Task: estimate the PET-MAD-S 1.6 (machine-learned potential) result for BeMg3SeTe3 (P3m1).
Answer: enthalpy of formation -0.97 eV atom⁻¹

Q: What does optB88-vdW give for RhPt₅ (C2/m, #12)?
A: The enthalpy of formation is 0.00 eV atom⁻¹.